Calculated properties

Ca3ZnO in Pm-3m, (210) face by r2SCAN -> surface formation energy 0.84 J/m2
sodium tetrachloroindate in Pbcn, (021) face by r2SCAN+rVV10 -> surface formation energy 0.27 J/m2
InGa3N4 in P-43m, (100) surface by r2SCAN (remark: may be polar) -> surface formation energy 2.42 J/m2
Ni5O4(AsO4)2 in C2/m, (100) surface by r2SCAN -> surface formation energy 0.93 J/m2